DFT results

Compound & Symmetry & Theory & Result \\
\hline
In2GeTe6 & C2/c & r2SCAN+rVV10 & mean In Bader volume 22.7 Å³; mean Ge Bader volume 19.3 Å³; mean Te Bader volume 43.8 Å³ \\
Ca4Rh7P6 & Im-3m & r²SCAN & color coordinate L* 80; color coordinate a* -6; CIELAB b* (+ yellow, − blue) 8; chroma in the CIE L*a*b* colour space 10 \\
NiRh9Pt2 & P4/mmm & r²SCAN & Ni–Rh nearest-neighbor distance 2.64 Å; dNN(Rh–Rh) 2.64 Å; Rh–Pt nearest-neighbor distance 2.70 Å \\
ScHfV2O6 & P1 & r2SCAN+U shifted to the HSE06 gap & long-wavelength refractive index 2.33; high-frequency dielectric constant ε∞ 5.43; real part of the complex refractive index at 589 nm 1.82; long-wavelength birefringence 0.299; optical birefringence at 589 nm 0.175; direct absorption edge (α = 1 μm⁻¹) 1.78 eV \\
AgGa2S4 & P-42m & HSE06 & maximum absolute site-projected moment within S spheres 0.15 μB; maximum absolute site-projected moment within Ag spheres 0.12 μB \\
LiSc3Pu3S8 & R-3m & r²SCAN & absolute value of the spin moment μS at the Pu site (SOC included) 4.68 μB \\
iron(II) selenate & Cmcm & r2SCAN+U & Pugh's ductility index (B/G) 1.85; longitudinal speed of sound 5.11 km s⁻¹; transverse sound velocity 2.87 km s⁻¹; mean sound speed 3.19 km s⁻¹; T_Debye 408 K; minimum lattice contribution to the thermal conductivity 1.1 W/m-K \\
Ba2FeV2O9 & P2_1/m & r2SCAN+U & depth of the opposite-spin VBM below the overall VBM 0.20 eV; onset of opposite-spin states above the bottom of the conduction band 1.03 eV \\